Simulation summary

We ran r2SCAN on Zr₂CN (No. 123) (remark: 100% if the elements aren't told apart) and found that its share of the equilibrium shape on its main form of face is 68 %.

When HfTaC₂ (No. 141) is calculated with r2SCAN (remark: 100% if the elements aren't told apart), the share of the equilibrium shape on its main form of face is 67 %.